DFT results

According to SevenNet-l3i5 (machine-learned potential), Pb3GeSSeTe2 (Pmm2) (remark: doubtful: the cell and its end members may not have kept one structure) has an excess enthalpy over a mechanical mixture of Pmm2 Pb<sub>4</sub>SSeTe<sub>2</sub> and Pmm2 Ge<sub>4</sub>SSeTe<sub>2</sub> of 11.64 meV per atom.